formula & symmetry & system & functional & remark & result & expt. \\
\hline
HfGeSiN4 & Cm & Ta substituting for Hf (6-fold site), 1 in 4 & hybrid DFT (HSE06) & doubtful: it includes the strain energy of another functional's geometry & energy of substitution 2.28 eV & - \\
orthorhombic In3Al2PAs4 & No. 44 & - & r2SCAN+D3(BJ) & - & calculated minimum direct energy gap 1.164 eV & - \\
tetragonal Cd2SnGeAs4 (1 0 0) surface & No. 121 & 11.8 Å slab & DFT (PBEsol) & - & EA 4.62 eV & - \\
LaCN2F & - & (110) film, about 13 Å thick (on the ordered crystal's own axes) & DFT (PBEsol) & - & EA 2.56 eV & - \\
RbBS2 & - & thin (11-20)-oriented layer, ~8 Å thick, outermost Rb replaced by Na & DFT (PBEsol) & - & ionization potential 5.00 eV & - \\
orthorhombic PbN2S2 & No. 19 & neutral Va_{Pb} center, 40 atoms per supercell, pure elements as reference & MACE-MPA-0 (machine-learned potential) & doubtful: it includes the strain energy of another functional's geometry & E_f 1.69 eV & - \\
tetragonal CrPt2Al intermetallic & No. 123 & neutral Cr_{Pt} center, cell size N_atoms = 32 & DFT (PBEsol) & doubtful & density of electronic states g(E) within roughly 0.4 eV on either side of the Fermi level 0.565 states/eV per atom; spin polarization near EF 35.38 %; total magnetic moment per cell 25.09 μ_B; largest atomic spin magnetic moment 3.095 μ_B & - \\
Hf3Ti3Ge2Si & P-62m & (10-10) surface, 18.1 Å film & optB88-vdW & - & WF 3.94 eV & - \\
orthorhombic yttrium copper sulfide (YCuS2) & No. 62 & (1 0 0) surface plane, 13.3 Å slab & hybrid DFT (HSE06) & - & surface energy γ 0.55 J/m² & - \\
iron cobalt boride (FeCo2B) & - & thin (010)-oriented layer, roughly 10 angstroms thick & DFT (r2SCAN) & - & total magnetic moment per atom 1.40 μ_B/atom & - \\
tetragonal magnesium cadmium selenide (MgCd4Se5) & No. 82 & (1 0 0) surface plane, 14.4 Å slab & BEEF-vdW & - & EA 5.09 eV & - \\
orthorhombic stannous telluride (SnTe) & No. 62 & Se_{Te} center, 25% Se-doped & r2SCANh & - & calculated maximum bandgap in the neighbourhood of the Fermi energy 0.934 eV; calculated electronic gap between occupied and empty levels 0.934 eV & undoped SnTe (NaCl type, Fm-3m): band gap 0.18 eV (at L) \\
tetragonal Ta2Mo intermetallic & No. 139 & (1 1 0) surface plane, 6.8 Å slab & DFT (LDA) & - & WF 4.49 eV & - \\
orthorhombic tungsten monophosphide & - & - & optB88-vdW & - & density of electronic states g(E) within roughly 0.2 eV on either side of the Fermi level 0.395 states/eV per atom & - \\
La6InSn2 & P-62m & (10-10) surface, 15.0 Å film & DFT (PBEsol) & - & surface energy γ 0.99 J/m² & - \\
Ge4S6SeTe & R3m & - & PET-OMat-S (machine-learned potential) & - & E_form -0.12 eV per atom & - \\
1T-tantalum disulphide & - & two-dimensional crystal, 1L & rev-vdW-DF2 & - & energy of cleavage 0.42 J/m² & - \\
La2TaIr3Si4 & P-4m2 & Nb substituting for Ta, 1 in 4 & hybrid DFT (HSE06) & - & density of electronic states g(E) within roughly 0.4 eV on either side of the Fermi level 0.465 states/eV per atom & - \\
LaYAl2 & P4/mmm & (110) surface, 20.6 Å film & r2SCAN+rVV10 & - & density of electronic states g(E) within roughly 0.2 eV on either side of the Fermi level 0.461 states/eV per atom & - \\
rhombohedral Mg4Pd3Au intermetallic & No. 166 & (11-20) surface plane, 11.2 Å slab & DFT (r2SCAN) & - & density of electronic states g(E) within roughly 0.2 eV on either side of the Fermi level 0.344 states/eV per atom & - \\
tetragonal Cr5Ir intermetallic & No. 123 & (1 1 0) surface plane, 6.0 Å slab & DFT (PBEsol) & doubtful & nearest-neighbor distance averaged over all atoms 2.417 Å; slab thickness between the outermost nuclei 3.985 Å; shortest nearest-neighbor distance 2.363 Å & - \\
orthorhombic plutonium nickel carbide (PuNiC2) & No. 38 & (0 1 0) surface plane, 6.8 Å slab & rVV10 & - & WF 3.90 eV & - \\
monoclinic CuMnSeTe & No. 8 & neutral Mn_{Cu} center, 32 atoms per supercell, pure elements as reference & DFT (PBEsol) & - & E_f 0.06 eV & - \\
tetragonal MgTa4Rh5 intermetallic & No. 123 & - & DFT (PBEsol) & - & average volume per atom 15.3 Å³/atom & - \\